Computed values

Cu2ZnPbS4 [I-4, no. 82]
functional: PBE
volume: 21 Å³/atom